Calculated properties

[r2SCAN] C2NbTi (Pmmn, #59): electron-phonon interaction constant lambda = 0.613, electron mean free path at 300 K = 5.111 nm
[G0W0+BSE] orthorhombic BeSiN2 (Pna21), -1.6% biaxial strain in the (001) plane (remark: doubtful: the result may have an error that comes from the set-up or the analysis): RI at 589 nm (incl. excitons) = 2.126
[r2SCAN] CaNa2SSiTe3 (Cm, #8): lowest zone-centre optic mode frequency (negative when imaginary) = 47.81 1/cm, mean clamped-ion dielectric constant = 5.696, long-wavelength index of refraction (isotropic average) = 2.386
[PBEsol] BaO8SrW2 (I-4m2, #119): lowest zone-centre optic mode frequency (negative when imaginary) = 52.71 1/cm
[WC] AuBaSn (P63/mmc, #194) (remark: doubtful: it relaxed to a cell whose proportions differ from the given one's by over 8%): mean atomic volume = 30.2 A^3/atom
[r²SCAN+D3(BJ)] rock-salt magnesium selenide (Fm-3m, #225), ε_[001] = +2.4%, uniaxial (remark: without LO-TO splitting): highest phonon wavenumber at q = 0 (without LO–TO splitting) = 206 1/cm
[PBEsol] AgPt2Ta (I4/mmm, #139): room-temperature resistivity = 28.1 micro-ohm cm
[PBEsol] AlB2N3 (I-4m2, #119), under biaxial strain of +1% in the (001) plane, other dimensions fixed: theoretical Eg^dir = 3.381 eV
[HSE06] Ag2MnZrSe4 (Fmm2) (remark: doubtful): average electron effective mass = 0.93 m0
[HSE06] K2HfRuO6 (Fm-3m) (remark: doubtful: the cells may be in different spin or electronic states, so their differences needn't come from the stated change): density of electronic states g(E) within roughly 0.2 eV on either side of the Fermi level = 0.270 states/eV per atom
[PBEsol] N3TaV2 (R32, #155): density = 9.762 g/cc, average nearest-neighbor distance ⟨dNN⟩ = 2.088 Å, unit-cell edge length a = 4.849 Å, unit-cell parameter c = 8.140 Å, mean distance between the vanadium site and the 6 closest atoms = 2.106 Å
[PBEsol] Ag2AuIn (I-4m2, #119): θD from elastic constants = 185.3 K
[MACE-MPA-0 (machine-learned potential)] Cu2FeGa4 (I4/mmm, #139), -3% biaxial strain parallel to (100): mean atomic volume = 14.0 A^3/atom
[TPSS] SiS2 (Pna21): theoretical Eg^dir = 3.504 eV
[MACE-MPA-0+D3(BJ) (machine-learned potential)] BIn2P3 (Imm2, #44) (remark: without LO-TO splitting): highest phonon wavenumber at q = 0 (without LO–TO splitting) = 563 1/cm
[OFR2] Al3MgRu2 (P4/mmm, #123): density of electronic states g(E) within roughly 0.2 eV on either side of the Fermi level = 0.231 states/eV per atom
[r2SCAN] Al2C4Ti5V (P-3m1, #164): heat of formation = -0.87 eV/atom
[SevenNet-l3i5 (machine-learned potential)] LuPt (Cmcm, #63), cell parameters taken from YPt: lowest zone-centre optic mode frequency (negative when imaginary) = 54.07 1/cm
[BEEF-vdW] AgHgMg2Zn2 (C2/m, #12), +2.25% biaxial strain parallel to (001) (remark: doubtful): strain-induced change in total energy = 6.623 meV atom⁻¹
[PBEsol+DMFT] Co2GdSi2 (I4/mmm, #139): largest long-lived d-shell local moment in the paramagnetic state = 0.135 μB, maximum equal-time d-shell moment = 1.376 μB, m*/m_band = 1.229
[GW (G0W0 from HSE06)] CdCN2 (cadmium cyanamide) (R-3m, #166): theoretical energy gap = 4.24 eV
[r²SCAN+rVV10] Pb2S2SeSn2Te (Pm, #6), ε_[100] = +2.4%, uniaxial: strain-induced change in total energy = 1.159 meV atom⁻¹, uniaxial stress (tension positive) = 0.535 GPa
[SOGGA] GaO6V3 (R3, #146): magnetization M = 0.60 Bohr magnetons per atom
[SOGGA] Ta2Nb2AsP3 (Cm): ΔE_mix vs. Cm Nb4AsP3 and Cm Ta4AsP3 = -1.042 meV atom⁻¹